First-principles data

- tetragonal Cs₂CuBrCl₃ [I4mm]: r²SCAN+U+rVV10 site-averaged Cu spin moment (incl. induced contributions) 1 μ_B
- orthorhombic Rb₂CoS₂ [Ibam]: DFT-r2SCAN site-averaged Co spin moment (incl. induced contributions) 2.79 μ_B
- TaCo2Rh [P4/mmm]: DFT-r2SCAN site-averaged Co spin moment (incl. induced contributions) 0.90 μ_B
- Tl3RuCl7 [Cm]: r²SCAN+rVV10 site-averaged Ru spin moment (incl. induced contributions) 2 μ_B
- orthorhombic MnAsSe [Pmn2₁]: DFT-r2SCAN site-averaged Mn spin moment (incl. induced contributions) 3.8 μ_B
- GdY3S6 [P21/m]: DFT-r2SCAN site-averaged Gd spin moment (incl. induced contributions) 7 μ_B
- trigonal LaScIrO₆ [P-31c]: DFT-r2SCAN site-averaged Ir spin moment (incl. induced contributions) 2.89 μ_B
- Sr3Fe3NbSi2O14 [P321]: r²SCAN+U site-averaged Fe spin moment (incl. induced contributions) 5 μ_B
- AlCrMoO6 [P42nm]: r²SCAN+U site-averaged Cr spin moment (incl. induced contributions) 3 μ_B
- triclinic C₁₆H₁₂Br₂CuN₈ [P-1]: r²SCAN+rVV10 site-averaged Cu spin moment (incl. induced contributions) 1 μ_B
- monoclinic nickel diselenite (NiSe₂O₅) [C2/c]: r²SCAN+U site-averaged Ni spin moment (incl. induced contributions) 2 μ_B
- monoclinic PbVI₄ [C2/m]: r²SCAN+U+rVV10 site-averaged V spin moment (incl. induced contributions) 3 μ_B
- TlMn3I8 [R-3m]: DFT-r2SCAN site-averaged Mn spin moment (incl. induced contributions) 4.87 μ_B
- Gd2NF3 [Ibam]: DFT-r2SCAN site-averaged Gd spin moment (incl. induced contributions) 7 μ_B
- monoclinic Sr₂NbMoO₆ [P2₁/c]: DFT-r2SCAN site-averaged Mo spin moment (incl. induced contributions) 2.8 μ_B
- Na2Co(PO4)F [P63/m]: r²SCAN+U site-averaged Co spin moment (incl. induced contributions) 3 μ_B
- RbTlMnBr6 [P-31c]: r²SCAN+U+rVV10 site-averaged Mn spin moment (incl. induced contributions) 3 μ_B
- layered perovskite Sr₂VO₄: r²SCAN+U site-averaged V spin moment (incl. induced contributions) 1 μ_B
- C6H12CaMnO12 [C2/c]: r²SCAN+U+rVV10 site-averaged Mn spin moment (incl. induced contributions) 5 μ_B
- MnVO4 [Pc]: r²SCAN+U site-averaged Mn spin moment (incl. induced contributions) 4 μ_B
- Ba2NiZrS5 [Cmc21]: DFT-r2SCAN site-averaged Ni spin moment (incl. induced contributions) 1.84 μ_B
- rhombohedral iron(III) fluoride: r²SCAN+U site-averaged Fe spin moment (incl. induced contributions) 5 μ_B
- Rb4VS4 [P42/nmc]: r²SCAN+rVV10 site-averaged V spin moment (incl. induced contributions) 1 μ_B
- BaTcF6 [R-3]: DFT-r2SCAN site-averaged Tc spin moment (incl. induced contributions) 3 μ_B
- rhombohedral NiPd(BO₃)₂ [R-3]: r²SCAN+U site-averaged Ni spin moment (incl. induced contributions) 2 μ_B
- tetragonal LaCr₄N₄ [I4/m]: DFT-r2SCAN site-averaged Cr spin moment (incl. induced contributions) 2.4 μ_B
- tetragonal Cu₂NiPS₄ [I-4]: DFT-r2SCAN site-averaged Ni spin moment (incl. induced contributions) 0.96 μ_B
- monoclinic Na₂ScCrS₄ [P2/m]: DFT-r2SCAN site-averaged Cr spin moment (incl. induced contributions) 3 μ_B
- tetragonal YFePdSi₂ [I-4m2]: DFT-r2SCAN site-averaged Fe spin moment (incl. induced contributions) 2.24 μ_B
- monoclinic CsGeVI₆ [C2]: r²SCAN+U+rVV10 site-averaged V spin moment (incl. induced contributions) 2 μ_B
- tetragonal GdBi₂O₄I [P4/mmm]: DFT-r2SCAN site-averaged Gd spin moment (incl. induced contributions) 7 μ_B
- cubic La₄CuAl₃O₁₂ [Im-3m]: DFT-r2SCAN site-averaged Cu spin moment (incl. induced contributions) 2 μ_B